Calculated properties

Within HSE06 on r2SCAN geometries, an O atom (bonded to 3 In and 1 Ga; to 2 In and 1 Ga without the defect; 3.85 Å from the defect) at interstitial H (charge +1; as a hydroxyl; nearest metals In at 2.4 Å, In at 2.7 Å, Zn at 2.8 Å, Ga at 2.8 Å and In at 2.9 Å) in amorphous InGaZnO4 (remark: such values missed their lab check; a learned potential made the glass) is found to have a ¹⁷O quadrupole coupling C_Q (eQV_zz/h) of 2.74 MHz.

A C atom (bonded to 2 N, and to Si of the surface) of intact adsorbed 1,3-dimethylimidazol-2-ylidene on dried amorphous SiO2, with strained, exposed Si and 1.4 free OH per nm² (coverage 0.69 per nm²) was studied in r2SCAN ΔSCF on r2SCAN+rVV10 geometries (remark: not checked against measurements; one small patch, and a learned potential made the glass; the surface is metastable, as it has a lower form), where its core-level C 1s binding-energy shift (relative to C bonded to 2 N in gaseous IMe) equals 2.32 eV, its initial-state part of the C 1s shift (relative to C bonded to 2 N in gaseous IMe) equals 3.13 eV and its final-state (screening) part of the C 1s shift (relative to C bonded to 2 N in gaseous IMe) equals -0.81 eV.

LuGe2 (Cmcm) (r2SCAN structure, axes c < a < b) was studied in hybrid DFT (HSE06), where its mean Fermi velocity v_F equals 9.97 ×10⁵ m/s.

the layered hexagonal polymorph of AlN with its layers kept planar (+3% biaxial strain relative to the wurtzite phase's (0001) plane) was studied in DFT (LDA) (remark: not checked against measurements), where its cell length a equals 3.181 Å and its c-axis lattice parameter equals 4.213 Å.

a single Mo atom adsorbed on the Rh(111) surface at a biaxial tensile strain of 1.5% was studied in r2SCAN+rVV10 (remark: not checked against measurements; the slab's magnetism may be an artefact), where its adatom migration barrier for hopping in the most favourable direction equals 0.454 eV.

Within r2SCAN on r2SCAN+rVV10 geometries, the reaction Si-O + NH3 → Si-NH2 + H-O of one molecule with one Si-O bond in a-Al2SiO5 (Si–O scission at a site chosen as representative, 1.61 Å bond, target Si bound to 4 O, leaving-group O shared by 1 Si and 1 Al with a bridging angle of 150°) (remark: barely checked against measurements; a learned potential made the glass; other bonds change too; probably about 0.2 eV too low, to judge by coupled cluster on molecules; the search is unsure in glasses with a metal; the highest of 2 saddles; includes the molecule's move from another atom, where it may react more easily; the attacked bond doesn't fully break; a higher saddle may lie on the way) is found to have an activation barrier ΔE‡ referenced to the molecule's most stable precursor state at the bond of 1.06 eV.

Within PBE0-D3(BJ)//ωB97X-D3(BJ), gaseous SiH3F (name: fluorosilane) (remark: not checked against measurements) is found to have an adiabatic ionization potential (cation consists of loosely bound fragments) of 11.00 eV.

The reaction SiH3(g) + H* → SiH4(g) (abstraction by a radical) at a surface Si atom on H-covered Si(001)-2×1 (2.36 nm² cell) was studied in ωB97M-V//r2SCAN+rVV10 (remark: r2SCAN+rVV10 missed its lab check on barriers; a barrierless path may exist), where its activation barrier from the adsorbed state equals 0.20 eV, its ΔE_TS with reactants at infinite separation as reference equals -0.07 eV, its reverse activation energy from the adsorbed products equals 0.71 eV and its maximum uphill energy along the full pathway through desorption, from any state to any later one equals 0.30 eV.

Within harmonic transition-state theory on RPBE//rev-vdW-DF2, the Rh(PF3)2* fragmentation step giving Rh(PF3)* + PF3* on a RhAl(110) slab with an Al/Rh mixed termination (remark: an earlier saddle may be higher) is found to have a log10 k_f(200 °C) in s⁻¹ of 3.8, a log10 k_f(300 °C) in s⁻¹ of 5.3, a log10 k_f(400 °C) in s⁻¹ of 6.3 and a common logarithm of the rate constant of the back reaction in s⁻¹ per site, at 300 °C and unit coverages of 5.1.

Within DD-r2SCAN, a nitrogen atom occupying a silicon lattice site (N_Si) in zincblende GeSi (atomically ordered alloy, net magnetization 1 μB/cell (q = 0), 0 μB/cell (q = -1), metastable structure at q = -1) (remark: the same atoms are lower as another defect) is found to have a total mass-weighted distortion ΔQ (0/-1) of 0.64 amu^½ Å and a maximum displacement of any atom between the q = 0 and q = -1 geometries of 0.02 Å.

a single Mo adatom on Cl-covered Ru(0001) (θ_Cl = 0.25 ML) was studied in transition-state theory on RPBE with r2SCAN+rVV10's prefactor (remark: not checked against measurements; it has partly or wholly broken a bond of the surface; probably depends on the cell's size; the added element's arrangement is assumed), where its single-path hopping rate in the most favourable direction at 25 °C equals 0.0013 s⁻¹, its single-path hopping rate in the most favourable direction at 100 °C equals 1.7 s⁻¹, its single-path hopping rate in the most favourable direction at 250 °C equals 6500 s⁻¹ and its single-path hopping rate in the most favourable direction at 400 °C equals 620000 s⁻¹.

Within ωB97X-D3(BJ), gaseous CuCp(NH3)⁻ (doublet, anion of: ammine(cyclopentadienyl)copper) (remark: more diffuse functions might bind the anion more) is found to have a minimum center–ligand bond length r(Cu–C) of 2.124 Å, a longest center-to-ligand Cu–C distance of 2.644 Å, a distance between the copper and nitrogen atoms of 1.960 Å and a θ(Cp-Cu-N) of 157 deg.